DFT results

Q: What does r²SCAN give for a (010)-oriented surface of orthorhombic PdNi2P (palladium nickel phosphide) in Cmcm (8.3 Å film)?
A: The surface energy σ is 1.68 J/m².

Q: What does PBEsol give for a (0001)-oriented surface of hexagonal intermetallic MoPt3Ni3 in P63/m (8.6 Å film)?
A: The surface energy σ is 2.10 J/m².

Q: What does r2SCAN+D3(BJ)-ATM+SOC give for the (100) surface of HfZrAg in I4mm (6.4 Å film) (remark: doubtful: it includes the strain energy of another functional's geometry)?
A: The surface energy σ is 2.09 J/m².

Q: What does MACE-MPA-0 (machine-learned potential) give for a (10-10)-oriented surface of trigonal intermetallic Cr2Al in P-3m1 (14.1 Å film)?
A: The surface energy σ is 2.80 J/m².

Task: estimate the HSE12s result for the (001) surface of Ta4NbC5 in I4/m (6.7 Å film) (remark: doubtful: it includes the strain energy of another functional's geometry).
Answer: surface energy σ 1.73 J/m²

Q: What does MEAM (force field) give for a (111)-oriented surface of cubic intermetallic CrCo3 in Pm-3m (8.0 Å film)?
A: The surface energy σ is 1.82 J/m².

Task: estimate the r2SCAN+rVV10 result for a (11-20)-oriented surface of rhombohedral ScCuOS in R-3m (3.6 Å film).
Answer: surface energy σ 0.98 J/m²

Q: What does PET-OMat-S (machine-learned potential) give for a (001)-oriented surface of tetragonal intermetallic MnFe4 in I4/mmm (7.0 Å film)?
A: The surface energy σ is 2.60 J/m².